DFT results

Formula; Space group; Theory; Result
LiAuF2; R-3m; r²SCAN; "electron Fröhlich coupling constant α 1.37; Eb of the large electron polaron 72.4 meV; average energy of the polar LO modes 55 meV; electronic dielectric constant used for the polaron calculation 5.38; static dielectric constant ε0 in the Fröhlich polaron model 8.7"
LiCd2SbI2; I-4m2; r2SCAN+rVV10; "electron Fröhlich coupling constant α 0.76; Eb of the large electron polaron 13.1 meV; hole Fröhlich coupling constant α 1.94; large-polaron binding energy Ep (holes) 35.3 meV; average energy of the polar LO modes 17 meV; static dielectric constant ε0 in the Fröhlich polaron model 9.1"